Task: estimate the SevenNet-0+D3(BJ) (machine-learned potential) result for an O atom occupying a N lattice site (3-fold site) in zirconium(IV) nitride in R-3m, rhombohedral (1 out of 28).
Answer: substitution energy -2.5 eV

Q: What does r2SCAN meta-GGA give for a neutral interstitial N atom in TaW in P-1, triclinic (tungsten-rich, 32 atoms/cell)?
A: The ΔEf is -2.0 eV.

Task: estimate the rev-vdW-DF2 result for a 2D slab of In2Sb4Te9 in Cm, monoclinic (1 monolayer).
Answer: formation enthalpy -0.1 eV/atom

Q: What does rev-vdW-DF2 give for ordered Sn0.75Si0.25AsS in P1, triclinic?
A: The cell volume per atom is 26 Å3/atom.

Task: estimate the HSE06 hybrid DFT result for a Ga atom occupying a Si lattice site (next to 3 Fe) in Zr3FeSi3 in C2/m, monoclinic (1 out of 18) (remark: doubtful: it includes the strain energy of another functional's geometry).
Answer: substitution energy 1.3 eV

Task: estimate the r2SCAN meta-GGA result for the (10-11) surface of MgBe2N2 in P-3m1, trigonal (6.8 Å thick).
Answer: electron affinity (EA) 1.1 eV

Q: What does r2SCAN meta-GGA give for FePt3 in P4/mmm, tetragonal?
A: The cell length a is 3.901 Å and the cell parameter along the c axis is 3.851 Å.

Q: What does rev-vdW-DF2 give for gamma-palladium(II) chloride in P2_1/c, monoclinic?
A: The hole eff. mass (directional harmonic avg.) is 1.675 m_e.

Q: What does DFT-LDA give for a (001)-oriented film of TiCoGa2 (thickness: approx. 9 Å, indexing: ordered cell, substitution: Al for outermost Ga)?
A: The work function is 4.0 eV.

Task: estimate the r2SCAN meta-GGA result for a neutral S-site vacancy (site 7 of 10) in TiSn3NbS10 in P3m1, trigonal (45-atom cell, chemical potentials of the pure elements) (remark: doubtful: it includes the strain energy of another functional's geometry).
Answer: ΔEf 1.8 eV

Q: What does DFT (PBEsol) give for a Co atom occupying a Cu lattice site (next to 6 Cu, 3 Ni and 3 Pt) in PtNi2Cu4 in R3m, rhombohedral (dopant: Co, 6.25%)?
A: The cell length a is 2.580 Å, the cell parameter along the c axis is 42.88 Å, the average nearest-neighbor distance at the 12-coordinate dopant site is 2.559 Å and the change in average atomic volume is -0.083 %.

Q: What does PET-MAD-S 1.6 (machine-learned potential) give for a Zn atom occupying an In lattice site in ordered In0.5Ga1.5NSb in C2, monoclinic (1 out of 4)?
A: The substitution energy is -0.1 eV.

Task: estimate the HSE06+D3 result for a 2D slab of WSTe in Pm, monoclinic (2-layer).
Answer: calculated minimum direct energy gap 1.744 eV

Task: estimate the r2SCAN+rVV10 result for an O atom occupying a F lattice site in rubidium hexafluorozirconate in P-3m1, trigonal (1 out of 18) (remark: doubtful: it includes the strain energy of another functional's geometry).
Answer: substitution energy 4.1 eV

Q: What does r2SCAN0 give for CuBC4N4 in P-43m?
A: The calculated maximum gap around the Fermi energy is 5.777 eV and the calculated highest occupied to lowest unoccupied eigenvalue gap is 5.777 eV.

Q: What does HSE06 hybrid DFT give for a neutral Si-on-Sn antisite in SnSi5 in Cmc2_1, orthorhombic (supercell size: 36 atoms)?
A: The N(E) within ~0.4 eV of EF is 0.017 states/eV per atom.